Simulation summary

crystal, symmetry, system, method, remark, result
HfTa3Si8, "Amm2, no. 38", -, PET-OMAD-S (machine-learned potential), -, average volume per atom 14.9 A^3/atom
RhCuAl2, Fm-3m, -, PET-OMat-S (machine-learned potential), -, average volume per atom 13.5 A^3/atom
ScBN2, "P4/mmm, no. 123", -, LDA, without LO-TO splitting, highest Γ-point phonon frequency 743 cm-1
InAlPSb, "R3m, no. 160", biaxially strained by -2% in the (0001) plane, r2SCAN, -, lowest Γ-point phonon frequency excluding acoustic modes (imaginary reported as negative) 53.80 cm-1
Al2PAs, "Cm, no. 8", -, r2SCAN, -, heat of formation -0.68 eV/atom
TiNbN2, "P4/mmm, no. 123", -, PBE, -, calculated density 6.834 g/cm^3; ⟨dNN⟩ 2.126 Å; length of lattice vector a 3.080 Å; c 12.97 Å; average Nb-site bond length (6 nearest neighbors) 2.189 Å
K2PbClF6, Fm-3m, at 2 GPa, r2SCAN, -, length of lattice vector a 9.246 Å; calculated density 3.655 g/cm^3; ⟨dNN⟩ 2.360 Å; distance from potassium to the closest atom in its first coordination shell 3.278 Å; distance from potassium to the furthest atom in its first coordination sphere 3.278 Å; ΔV/V -7.337 %
SiC7, "P-43m, no. 215", -, LDA, -, average volume per atom 6.7 A^3/atom